- La3Cu4P4O2 in I4/mmm: r2SCAN avg. Bader vol. (La) 19.5 Å^3, avg. Bader vol. (Cu) 12.9 Å^3, avg. Bader vol. (P) 20.8 Å^3, avg. Bader vol. (O) 13.2 Å^3
- magnesium tantalate (MgTa₂O₆) in Pmn2₁: r2SCAN avg. Bader vol. (Mg) 4.8 Å^3, avg. Bader vol. (Ta) 9.0 Å^3, avg. Bader vol. (O) 13.8 Å^3
- YAg₃Sc₂S₆ in C2/m: r2SCAN avg. Bader vol. (Ag) 21.6 Å^3, avg. Bader vol. (Y) 14.0 Å^3, avg. Bader vol. (Sc) 10.2 Å^3, avg. Bader vol. (S) 26.7 Å^3
- Sc₂Ni₆Si in C2/m: r2SCAN avg. Bader vol. (Sc) 10.3 Å^3, avg. Bader vol. (Ni) 13.7 Å^3, avg. Bader vol. (Si) 12.6 Å^3